crystal  symmetry  system  functional  remark  result
Sr2Ca3Pt2  C2/m  -  r2SCAN  -  density of states within about 0.2 eV of the Fermi level 0.407 states/eV per atom; shear modulus (Hill average) 15.36 GPa; Young's modulus (Hill average) 39.35 GPa; Poisson's ratio (Hill average) 0.281; longitudinal speed of sound in a polycrystal 3.120 km/s; transverse speed of sound in a polycrystal 1.721 km/s
CaTl2As2  P63/mmc  -  optB88-vdW  -  density of states within about 0.2 eV of the Fermi level 0.147 states/eV per atom
Bi3Se4  R-3m, rhombohedral  at 0.5 GPa  LDA  -  density of states within about 0.2 eV of the Fermi level 0.393 states/eV per atom
CrHf2NbN4  I-4m2  -  TM  -  density of states within about 0.2 eV of the Fermi level 0.371 states/eV per atom; spin polarisation near the Fermi level 18.45 %; largest spin moment on one atom 2.824 μB
MgTlO6Br  P312  -  SCAN  -  density of states within about 0.2 eV of the Fermi level 0.455 states/eV per atom
Lu2Ni4InSi3  P-4m2, tetragonal  -  PBEsol  -  density of states within about 0.2 eV of the Fermi level 0.531 states/eV per atom
Pt7Pb  Fm-3m  +2% biaxial strain in the (110) plane  r2SCAN  doubtful: the average over energy may be far from the value at the Fermi level itself, and can even change the other way  density of states within about 0.2 eV of the Fermi level 1.107 states/eV per atom
Hf2Ta2C3  C2/m, monoclinic  -  SG4  -  density of states within about 0.2 eV of the Fermi level 0.283 states/eV per atom
T′-La2CuO4  -  +3.6% shear strain between [001] and [110]  PBEsol  -  density of states within about 0.2 eV of the Fermi level 0.146 states/eV per atom; energy relative to the unstrained cell 2.691 meV/atom; shear stress 1.708 GPa
Pd5Ag  C2/m, monoclinic  -2% biaxial strain in the (001) plane  r2SCAN  -  density of states within about 0.2 eV of the Fermi level 1.542 states/eV per atom; mean in-plane stress, positive in tension -6.368 GPa
ErTiSi  P4/nmm, tetragonal  -  PBEsol  doubtful: the cells may be in different spin or electronic states, so their differences needn't come from the stated change  density of states within about 0.2 eV of the Fermi level 3.054 states/eV per atom; spin polarisation near the Fermi level -66.18 %
Mo2Au  I4/mmm, tetragonal  -  HSE06  -  density of states within about 0.2 eV of the Fermi level 0.502 states/eV per atom; mean Fermi velocity 6.996 10⁵ m/s
Pd2S3  R-3m  -  SG4  -  density of states within about 0.2 eV of the Fermi level 0.314 states/eV per atom
Ag3LaZr2  P4/mmm, tetragonal  -  WC  -  density of states within about 0.2 eV of the Fermi level 1.168 states/eV per atom
Mg3RuAu2  P4/mmm, tetragonal  -  LDA  -  density of states within about 0.2 eV of the Fermi level 0.564 states/eV per atom
Ag2Au6GeSb  C2, monoclinic  on the lattice of Ag2Au6InSb  r2SCAN  -  density of states within about 0.2 eV of the Fermi level 0.250 states/eV per atom
Sc4SbTe4  C2/m, monoclinic  +2% uniaxial strain along [001], other dimensions held  r2SCAN  -  density of states within about 0.2 eV of the Fermi level 0.338 states/eV per atom; energy relative to the unstrained cell 2.624 meV/atom; uniaxial stress, positive in tension 1.457 GPa
BaIr2Ga5  Immm, orthorhombic  -  HSE06  -  density of states within about 0.2 eV of the Fermi level 0.356 states/eV per atom
Hf3Co4Al  R-3m, rhombohedral  -  LDA  -  density of states within about 0.2 eV of the Fermi level 0.970 states/eV per atom; spin polarisation near the Fermi level -10.73 %; largest spin moment on one atom 0.427 μB
Al2CoSn  P63/mmc, hexagonal  on the lattice of Mg2CoSn  MS-PBEl  -  density of states within about 0.2 eV of the Fermi level 0.544 states/eV per atom; spin polarisation near the Fermi level 9.78 %; largest spin moment on one atom 0.932 μB
Ni3Ga  I4/mmm, tetragonal  -1.5% uniaxial strain along [110]  r2SCAN  doubtful: the average over energy may be far from the value at the Fermi level itself, and can even change the other way  density of states within about 0.2 eV of the Fermi level 1.325 states/eV per atom
Y3Zn2In3  P-62m, hexagonal  -  WC  -  density of states within about 0.2 eV of the Fermi level 0.612 states/eV per atom
Co2ZrSi2  I4/mmm, tetragonal  +1.5% biaxial strain in the (100) plane  r2SCAN  -  density of states within about 0.2 eV of the Fermi level 0.446 states/eV per atom; mean in-plane stress, positive in tension 5.363 GPa
NbSnPtS6  P3m1, trigonal  +2.25% shear strain between [1-100] and [11-20]  LDA  -  density of states within about 0.2 eV of the Fermi level 0.270 states/eV per atom